Computed values

Ba2AuO2I (R-3m, rhombohedral), (11-20) facet, 6.5 Å film / r²SCAN / calculated E_g^dir: 2.123 eV
KCrS2O8 (P-3), F substituting for O (4-fold site), 1 in 24 / r²SCAN / net magnetic moment of the simulation cell (spin only): 10 μ_B / maximum site-projected spin moment: 2.828 μ_B
SrBeAsH (P3m1, trigonal) / MS-B86bl / calculated bandgap: 1.75 eV
HfSn2S2Se4 (C2/m, monoclinic) / HSE06+D3 / calculated E_g^dir: 1.480 eV
Zn2SeTe (R3m, rhombohedral) / DD-RSH-CAM / calculated widest gap in the density of states around E_F: 1.877 eV / calculated highest occupied to lowest unoccupied eigenvalue gap: 1.877 eV [experimental value: ZnSe0.5Te0.5 (alloy, F-43m): band gap = 2.12 eV]
V2CoNiSi2 (R-3m, rhombohedral) / PET-OMat-S (machine-learned potential) (remark: doubtful: it relaxed to a cell whose proportions differ from the given one's by over 8%; without LO-TO splitting) / highest-frequency Γ mode without LO–TO splitting: 341 cm⁻¹
Ag3Al2GaS6 (P31m, trigonal) / vdW-DF3-opt2 / bulk modulus B: 78 GPa
titanium trisulfide (P2_1/m, monoclinic), lithium-for-titanium substitution (Li(Ti)), 1 in 8 / SOGGA (remark: doubtful: it includes the strain energy of another functional's geometry) / substitution energy: 4.08 eV